{"formula": "two-layer AlGeTe3", "xc": "r²SCAN+rVV10", "normal stiffness [GPa/nm]": 39.3, "shear stiffness [GPa/nm]": 9.03, "gap between the layers' outermost nuclei [Å]": 3.64}
{"formula": "two-layer KF(H2O)2", "xc": "r²SCAN+rVV10", "remark": "this method failed a lab check: normal stiffness", "normal stiffness [GPa/nm]": 104}
{"formula": "bilayer InBr3", "xc": "r²SCAN+rVV10", "remark": "this method failed a lab check: normal stiffness", "normal stiffness [GPa/nm]": 37.9}
{"formula": "two-layer TiS2", "xc": "r²SCAN+rVV10", "normal stiffness [GPa/nm]": 70.7, "shear stiffness [GPa/nm]": 22.5, "gap between the layers' outermost nuclei [Å]": 2.95}
{"formula": "bilayer YCBr", "xc": "r²SCAN+rVV10", "remark": "this method failed a lab check: normal stiffness", "normal stiffness [GPa/nm]": 41.5}
{"formula": "two-layer PdSe2", "xc": "r²SCAN+rVV10", "normal stiffness [GPa/nm]": 76.1, "shear stiffness [GPa/nm]": 26.6, "gap between the layers' outermost nuclei [Å]": 2.42}
{"formula": "bilayer FeI2", "xc": "r²SCAN+rVV10", "remark": "this method failed a lab check: normal stiffness", "normal stiffness [GPa/nm]": 38.2}
{"formula": "bilayer NbSe2 (group 160)", "xc": "r²SCAN+rVV10", "normal stiffness [GPa/nm]": 74.6, "shear stiffness [GPa/nm]": 17.2, "gap between the layers' outermost nuclei [Å]": 3.11}